Simulation summary

Within HSE06 + Boltzmann transport with a constant mean free path, LuRhGe (Pnma) (r²SCAN geometry, b < a < c setting) (remark: the same calculation in r2SCAN missed its lab check) is found to have an ordinary R_H (B ∥ a, B → 0, 295 K) of 3.85 ×10⁻¹⁰ m³/C, an ordinary R_H at 295 K (H ∥ b, low-field limit, negative if electron-like) of 2.08 ×10⁻¹⁰ m³/C, a low-field ordinary Hall coeff. (295 K, B ∥ c, n-type negative) of -6.24 ×10⁻¹⁰ m³/C and an orientation-averaged normal Hall coefficient at 295 K (low field, negative for n-type conduction) of -0.104 ×10⁻¹⁰ m³/C.
Within PBE0-D3(BJ)//ωB97X-D3(BJ), dissociative ionization of gaseous PtBr2(CO) by electron impact to give PtBr2 + CO⁺ + 2 e⁻ (remark: not checked against measurements) is found to have a reaction threshold energy from thermochemistry at 0 K of 15.75 eV.
Within scalar-relativistic LDA, the isolated neutral O–Ca diatomic system (classical trajectories on the repulsive branch of the lowest potential curve found, at the stated c.m. energy) (remark: not checked against measurements) is found to have a diffusion cross section at 100 eV of 2.02 Å², a diffusion cross section at 300 eV of 1.21 Å², a diffusion cross section at 1000 eV of 0.556 Å² and a diffusion cross section at 3000 eV of 0.222 Å².
a single W atom adsorbed on monolayer MoS2 was studied in r2SCAN+rVV10 (remark: the adatom is metastable, as it's lower once it enters or rearranges the surface), where its nearest-neighbor S distance at the lowest-energy site equals 2.21 Å, its adsorption height at the most stable site, measured from the clean surface's topmost atom equals 1.15 Å, its net atomic charge from Bader analysis at the most stable site equals 0.98 e and its adatom spin moment magnitude (Hirshfeld) at the preferred adsorption site equals 2.41 μB.